Computed values

CNY(010) surface (space group C2/m) (3.7 Å thin film) was studied in DFT (r2SCAN), where its ionization energy equals 4.3 eV.
A 2D sheet of CdCl2 (cadmium dichloride) (space group R-3m) (layer count 4) was studied in PBE+D3(BJ), where its ionization energy equals 7.9 eV.
Within PBE0@PBE, a neutral Se monovacancy (site 1 of 3) in a sheet of As2Se3 (arsenic(III) selenide) (30-atom simulation cell) (remark: doubtful) is found to have an ionization energy of 6.1 eV.
Cd3HgTe4(010) surface (space group Cm) (9.2 Å thin film) was studied in DFT (LDA), where its ionization energy equals 5.4 eV.
A 2D sheet of Cl2NbS2 (space group C2/m) (thickness 1 layer) was studied in DFT (r2SCAN), where its ionization energy equals 5.9 eV.
Within DFT-PBE, a (11-20) slab of LuF3 (lutetium(III) fluoride) (space group P-3m1) (7.7 Å thin film) is found to have an ionization energy of 8.3 eV.
Within HSE06@PBE, a (100) slab of Li2GeO3 (lithium metagermanate) (space group Cmc21) (14.4 Å thin film) is found to have an ionization energy of 7.6 eV.
GaInS3(001) surface (space group C2/m) (14.0 Å thin film) was studied in DFT (r2SCAN), where its ionization energy equals 5.8 eV.
A 2D sheet of GaInSeTe (space group R3m) (layer count 2) was studied in PBEsol+D3(BJ) (remark: doubtful), where its ionization energy equals 4.9 eV.
The (100) surface of LiSbTe2 (space group P-421m) (7.3 Å film) was studied in hybrid DFT (HSE06), where its ionization energy equals 5.4 eV.
Within r2SCAN+rVV10, a 2D sheet of 1T-hafnium(IV) selenide (layer count 4) is found to have an ionization energy of 5.8 eV.
Within DFT-PBE, a (001) slab of RbBr (rubidium bromide) (ca. 10 Å thick, outermost rubidium exchanged for cesium) is found to have an ionization energy of 5.4 eV.
Within hybrid DFT (HSE06), the (11-20) surface of Mg2AsCl (space group R3m) (8.7 Å film) is found to have an ionization energy of 5.7 eV.
Within hybrid DFT (HSE06), a (010) slab of HfTiO4 (hafnium titanate) (space group P21/m) (7.3 Å thin film) is found to have an ionization energy of 8.4 eV.
Within PBE0@PBE, β-trisilicon tetranitride(0001) surface (4.4 Å thin film) is found to have an ionization energy of 7.1 eV.
HP3-silicon(IV) sulfide(110) surface (9.5 Å thin film) was studied in DFT-PBE, where its ionization energy equals 6.8 eV.
A (010) slab of LaYO3 (lanthanum yttriate) (~8 Å thick, indexed on the ordered crystal's axes, outermost La replaced by Lu) was studied in WC, where its ionization energy equals 4.5 eV.
Within DFT (LDA), a 2D sheet of MoS2Te2W (space group Cm) (layer count 2) (remark: doubtful) is found to have an ionization energy of 6.0 eV.
Within HSEsol, a (11-20) slab of YAlO3 (yttrium monoaluminate) (space group R-3c) (10.6 Å thin film) is found to have an ionization energy of 7.6 eV.
A sheet of CuTe2Cl (space group P21/c) (1 layer) was studied in DFT (LDA), where its ionization energy equals 5.3 eV.
Measurements on CdTe (phase not stated) find an ionisation energy of 5.78 eV (p-type, quoted as hole affinity). Within DFT (r2SCAN), hexagonal cadmium(II) telluride(10-10) surface (12.1 Å thin film) is found to have an ionization energy of 5.5 eV.
A 2D sheet of orthorhombic palladium disulfide (layer count 4) was studied in rev-vdW-DF2, where its ionization energy equals 5.1 eV.
Al2As2InSb(100) surface (space group Imm2) (8.4 Å thin film) was studied in DFT (LDA), where its ionization energy equals 5.0 eV.
A 2D sheet of HfSSe (space group P3m1) (layer count 3) was studied in PBE+D3(BJ), where its ionization energy equals 5.7 eV.
Within HSE06@PBE, the (11-20) surface of MgHg2S3 (space group P3m1) (4.1 Å film) is found to have an ionization energy of 6.6 eV.
Bi2CdK2Zn(11-20) surface (space group P-6m2) (9.6 Å thin film) was studied in DFT-PBEsol, where its ionization energy equals 3.9 eV.
InN3ScY(010) surface (space group Imm2) (4.7 Å thin film) was studied in DFT-PBEsol, where its ionization energy equals 3.9 eV.
Within hybrid DFT (HSE06), CuPt-ordered AlInP2(11-20) surface (space group R3m) (6.1 Å thin film) is found to have an ionization energy of 5.9 eV.
The (110) surface of ScAlN2 (space group P4/mmm) (6.4 Å film) was studied in HSEsol, where its ionization energy equals 4.3 eV.
Ge2N2O(010) surface (space group Cmc21) (11.6 Å thin film) was studied in PBE0@PBE, where its ionization energy equals 7.9 eV.
The (11-20) surface of GaAlNAs (space group P3m1) (7.0 Å film) was studied in DFT-PBEsol, where its ionization energy equals 4.9 eV.
A 2D sheet of PbSe (lead monoselenide) was studied in DFT-PBE (remark: doubtful), where its ionization energy equals 6.4 eV.